According to EAM (force field), Co2Ni2Cu [R3m] (remark: without LO-TO splitting) has a highest phonon wavenumber at q = 0 (without LO–TO splitting) of 302 cm-1. According to EAM (force field), Mg1 Pt3 [No. 139] (remark: without LO-TO splitting) has a highest phonon wavenumber at q = 0 (without LO–TO splitting) of 387 cm-1. At the SevenNet-0 (machine-learned potential) level, UV2 [Fd-3m] (remark: without LO-TO splitting) shows a highest phonon wavenumber at q = 0 (without LO–TO splitting) of 284 cm-1. According to SevenNet-0 (machine-learned potential), Ag1 Cu1 Rb2 Te2 [No. 187] (remark: without LO-TO splitting) has a highest phonon wavenumber at q = 0 (without LO–TO splitting) of 160 cm-1. At the PET-OMat-S (machine-learned potential) level, Co4NiAg3 [R-3m] (remark: without LO-TO splitting) shows a highest phonon wavenumber at q = 0 (without LO–TO splitting) of 280 cm-1. According to PBEsol, orthorhombic KAlO2 (+1.6% biaxial strain in the (001) plane) (remark: without LO-TO splitting) has a highest phonon wavenumber at q = 0 (without LO–TO splitting) of 885 cm-1. At the rVV10 level, C10H24Cu2N4O8 [P-1] (at 1 GPa) (remark: not the ground state; doubtful: the run may have ended in a false, metastable or unconverged electronic or spin state; without LO-TO splitting) shows a highest phonon wavenumber at q = 0 (without LO–TO splitting) of 3207 cm-1. At the PBEsol level, Co1 Cu1 Ni1 Zr1 [No. 47] (remark: without LO-TO splitting) shows a highest phonon wavenumber at q = 0 (without LO–TO splitting) of 254 cm-1. At the PET-MAD-S 1.6 (machine-learned potential) level, ZnGeSe [P3m1] (remark: without LO-TO splitting) shows a highest phonon wavenumber at q = 0 (without LO–TO splitting) of 180 cm-1. At the PBEsol level, Pu [No. 70] (+3.6% biaxial strain in the (010) plane) (remark: without LO-TO splitting) shows a highest phonon wavenumber at q = 0 (without LO–TO splitting) of 167 cm-1. At the PET-OMAD-S (machine-learned potential) level, Te1 V3 [No. 121] (remark: without LO-TO splitting) shows a highest phonon wavenumber at q = 0 (without LO–TO splitting) of 321 cm-1. At the PET-OMAD-S (machine-learned potential) level, CdC2N2S2 [C2/c] (remark: without LO-TO splitting) shows a highest phonon wavenumber at q = 0 (without LO–TO splitting) of 2032 cm-1. According to PET-MAD-S 1.6 (machine-learned potential), At1 Lu3 O4 [No. 123] (remark: without LO-TO splitting) has a highest phonon wavenumber at q = 0 (without LO–TO splitting) of 550 cm-1. According to rVV10, C11H15CuCl2N2O2 [No. 1] (at 2 GPa) (remark: doubtful: the cell isn't fully relaxed; without LO-TO splitting) has a highest phonon wavenumber at q = 0 (without LO–TO splitting) of 3351 cm-1. According to MACE-MPA-0 (machine-learned potential), Cd1 S1 Zr3 [No. 63] (remark: without LO-TO splitting) has a highest phonon wavenumber at q = 0 (without LO–TO splitting) of 336 cm-1. According to PET-OMat-S (machine-learned potential), Ga6 Mn1 Ni5 [No. 71] (remark: not the ground state; without LO-TO splitting) has a highest phonon wavenumber at q = 0 (without LO–TO splitting) of 256 cm-1.